DFT results

Nb3VSn2C2(10-10) slab [P3m1], terminated by Sn (out of Nb2Sn), with NbV (out of NbVSn) and 2 C beneath; DFT-r2SCAN; work function φ: 3.75 eV
HoCuAl(10-10) slab [P-62m], Ho-terminated, with Cu beneath; DFT-r2SCAN; out-of-plane displacement of outer holmium atoms (positive away from the slab centre): -0.14 Å
TmNiGa2(021) slab [Cmcm], Tm-terminated, with Ga beneath; DFT-r2SCAN; surface energy σ: 1.53 J/m^2
disodium triselenide [Pnma], I dopant on a Se site, site 4c at 0.02 0.25 0.65; DFT-HSE06 (remark: further charges may be stable); (+/-) level relative to the valence band maximum: 0.57 eV; (+/-) level's depth below the conduction band minimum: 0.83 eV
La3Co2Zn2(001) slab [C2/m], La-terminated, with Zn beneath; DFT-r2SCAN; magnetization integrated within the sphere around each topmost Co atom: 1.46 μB
HgZn3Se4(110) slab [Pmn21], Se-terminated, with Zn and Se beneath, from the bulk band edges; r2SCAN+rVV10; valence band maximum below the vacuum level: 5.75 eV
zinc(II) selenide, Li dopant on a Zn site, in the growth that favours it most; r2SCAN with HSE06 band edges; formation energy with the Fermi level at midgap: -0.03 eV
Bi2AsS2 [C2/m], interstitial H; DD-RSH-CAM; (+/0) level relative to the valence band maximum: 0.55 eV; (+/0) level's depth below the conduction band minimum: 0.00 eV
padmaite (BiPdSe), (110)-oriented surface, Se-terminated, with Pd beneath; DFT-r2SCAN; mean in-plane tensile surface stress: 0.9 N/m
C8H4ClN2OTl(012) slab [P21/c], H-terminated, with TlH2 and C beneath, from the bulk band edges; DFT-HSE06; EA: 2.10 eV
V0.75Fe0.25 [Im-3m], random alloy; DFT-r2SCAN; average magnitude of the local Fe spin moment (atomic spheres): 2.03 μB; average magnitude of the local V spin moment (atomic spheres): 0.50 μB
Zn2Si2SbAs3 [C2], Tb dopant on a Zn site; r2SCAN with HSE06 band edges; zero-phonon line energy E_ZPL for capture of a hole by the defect with charge 0: 1.16 eV; reorganisation energy λ for hole capture by a centre of charge 0: 0.29 eV; mean phonon energy of the q → q + 1 hole-capture transition with q = 0: 29 meV; lower bound to the Huang-Rhys S factor for hole capture at a centre in charge state 0: 9.9; classical energy barrier for hole capture by multiphonon emission at charge 0: 0.66 eV; Eem (radiative h⁺ capture, initial charge 0): 0.87 eV